Formula  Space group  Case  Method  Remark  Result
chalcopyrite AlCuS2  -  -  r2SCAN  -  electronic permittivity by r2SCAN 5.99
RhZrAs  Pnma  (013)-oriented surface  r2SCAN  -  work function 3.94 eV
Ge11Se20F4  P-4  -  the Wannier-Mott model (on r2SCAN's masses and permittivity)  by the Wannier-Mott model  calculated binding energy of the exciton that the optical gap counts 0.22 eV
RhMg4LiF12  P2_1  -  r2SCAN  -  density 3.62 g/cm³; energy above competing phases 48 meV/atom; cohesive energy 4.63 eV/atom